Simulation summary

compound  symmetry  case  functional  remark  result
V3Mo2Rh  P4/mmm  (101) surface, 5.7 Å film  HSE  -  average DOS within approximately ±0.2 eV of the Fermi level 0.872 states/eV per atom
Pt4Pd4Bi  I4/mmm  -  r²SCAN  -  average DOS within approximately ±0.2 eV of the Fermi level 0.943 states/eV per atom
(100) tetragonal Sc2Ca2Sb2P surface  #139  d_slab = 9.7 Å  r2SCAN+SOC  -  average DOS within approximately ±0.2 eV of the Fermi level 0.639 states/eV per atom
(11-20) trigonal Nb2Ta6Ti surface  #164  d_slab = 6.9 Å  r²SCAN  -  average DOS within approximately ±0.2 eV of the Fermi level 1.323 states/eV per atom
(100) tetragonal NiCoZr4 surface  #97  d_slab = 9.5 Å  HSE  -  average DOS within approximately ±0.2 eV of the Fermi level 0.654 states/eV per atom
(100) monoclinic Ru5Nb3Ti2 surface  #12  d_slab = 6.5 Å  HSEsol  -  average DOS within approximately ±0.2 eV of the Fermi level 0.626 states/eV per atom
Au2AgZn  R-3m  (11-20) surface, 4.3 Å film  HSE  doubtful  average DOS within approximately ±0.2 eV of the Fermi level 0.417 states/eV per atom
AlMn2Mo  -  (110) thin film, approximately 8 Å thick  DFT-LDA  -  average DOS within approximately ±0.2 eV of the Fermi level 0.890 states/eV per atom; spin polarization P close to the Fermi level -33.45 %; maximum local spin moment 1.704 μB
tetragonal tin arsenide (SnAs)  #107  (100) face, d_slab = 5.9 Å  r²SCAN  -  average DOS within approximately ±0.2 eV of the Fermi level 0.634 states/eV per atom
(110) tetragonal Pt4Rh4V surface  #139  d_slab = 17.3 Å  EV93  -  average DOS within approximately ±0.2 eV of the Fermi level 0.953 states/eV per atom
Mn2Co3Ge  P-3m1  (10-10) surface, 10.4 Å film  r²SCAN  -  average DOS within approximately ±0.2 eV of the Fermi level 0.521 states/eV per atom; spin polarization P close to the Fermi level 38.28 %; maximum local spin moment 3.871 μB
VTi2HfO8  -  (001) thin film, thickness ≈ 10 Å, indices referred to the ordered cell, Se substituted for the outermost O  r²SCAN  -  average DOS within approximately ±0.2 eV of the Fermi level 0.224 states/eV per atom; spin polarization P close to the Fermi level 77.59 %; maximum local spin moment 1.633 μB
(010) monoclinic InAg2Au6 surface  #12  d_slab = 6.3 Å  HSE  -  average DOS within approximately ±0.2 eV of the Fermi level 0.291 states/eV per atom
cubic Zn2ZrMg  #225  -  r2SCAN+D3(BJ)  -  average DOS within approximately ±0.2 eV of the Fermi level 0.292 states/eV per atom; average band velocity magnitude at EF 5.973 10⁵ m/s
TiCo  Pnma  (100) surface, 5.2 Å film  optB88-vdW  -  average DOS within approximately ±0.2 eV of the Fermi level 0.850 states/eV per atom
(11-20) trigonal Al4CuAg surface  #156  d_slab = 5.7 Å  r²SCAN  doubtful: the cells may differ in a second way, such as a distortion that only some of them made, so their differences needn't come from the stated change  average DOS within approximately ±0.2 eV of the Fermi level 0.332 states/eV per atom